According to hybrid DFT (HSE06), ScNi₄Cu (space group F4̄3m) (P = 2 GPa) has a density of states within about 0.2 eV of the Fermi energy of 0.438 states/eV per atom.